| compound | system | functional | largest Cl–Mo–O bond angle [deg] |
|---|---|---|---|
| gaseous MoCl5(thf)⁻ | triplet, anion of: pentachloro(tetrahydrofuran)molybdenum | ωB97X-D3(BJ) | 180 |